Calculated properties

r2SCAN shifted to the HSE06 gap run on Ca2NbN3 [Cmc2_1, #36] finished: direct optical absorption onset E_onset at 1 μm⁻¹ = 4.02 eV, calculated offset of the absorption onset above the band gap = 0.15 eV, direct optical absorption onset E_onset at 10 μm⁻¹ = 4.25 eV, direct optical absorption coefficient α at λ = 589 nm = 0.00 per μm, theoretical maximum power conversion efficiency of a 0.5 μm thick solar cell from direct absorption = 0.0 %